Computed values

WC predicts that HfZrTi6Si8 in Cmmm (remark: doubtful: it includes the strain energy of another functional's geometry) has an enthalpy of mixing ΔH_mix from the Pmmm end members HfTi₃Si₄ and ZrTi₃Si₄ of -0.003 meV atom⁻¹.